Task: estimate the HSE06-D3(BJ) on r²SCAN+rVV10 geometries result for one HCl molecule on suspended single-layer h-BN with a tetravacancy (one N plus its three neighbors) whose 6 edge atoms are substituted with O (at the vdW adsorption minimum).
Answer: theoretical band gap at Γ for a periodic sheet of 68 atoms 5.89 eV